Ca-Cd compound Ca5Cd (#123); HSE; mean atomic volume: 38.8 Å^3/atom
Mo3Sb (Pm-3n); WC; calculated Eg: 0.00 eV
Ta-Ga compound Ta3Ga (#123); HSE (remark: doubtful); average band velocity magnitude at EF: 3.427 10⁵ m/s
ScTiMn4 (F-43m), -3% biaxial strain in the (111) plane, other dimensions held; PET-OMat-S (machine-learned potential); lowest Γ-point phonon frequency excluding acoustic modes (imaginary reported as negative): 187.9 1/cm
Hf2ZrMoSi2 (hafnium zirconium molybdenum silicide) (#42); r²SCAN; density of electronic states g(E) within roughly 0.2 eV on either side of the Fermi level: 0.628 states/eV per atom; direction-averaged Drude plasma frequency: 3.605 eV; orientationally averaged ρλ figure of merit: 15.05 10⁻¹⁶ Ω m²
Rb2Ga2SiGe (P-6m2), +1% biaxial strain in the (0001) plane; MACE-MPA-0 (machine-learned potential); mean atomic volume: 30.4 Å^3/atom
Hf-Nb-Pt compound Hf2NbPt (#225); HSE; density of electronic states g(E) within roughly 0.2 eV on either side of the Fermi level: 0.969 states/eV per atom; average band velocity magnitude at EF: 3.523 10⁵ m/s
SnSb2Te4 (R-3m), -1.5% uniaxial strain along [1-100]; HSE; calculated minimum direct band gap: 0.530 eV
MgAl2Se4 (P-42m); rev-vdW-DF2; Voigt–Reuss–Hill shear modulus: 20.39 GPa; VRH Young's modulus: 52.61 GPa; C11: 62.18 GPa; C12: 45.20 GPa; C13: 28.20 GPa
rutile-type O2Si, uniaxial [100] strain of -3%; r²SCAN; length of lattice vector c: 2.684 Å; density ρ: 4.327 g/cc; avg. NN distance rNN: 1.763 Å; shortest O–neighbor distance in the first coordination shell: 1.763 Å; d_max from O to its first coordination shell: 1.791 Å; strain averaged over the two transverse directions: 0.812 % [observed: unstrained O2Si (stishovite, P42/mnm): a = 4.18, c = 2.667 Å, density = 4.287 g/cm³]
GeSiW (#12); HISS; density of electronic states g(E) within roughly 0.2 eV on either side of the Fermi level: 0.059 states/eV per atom
K2O4Se (#139), at the lattice parameters of K2TeO4; TM; calculated Eg: 0.00 eV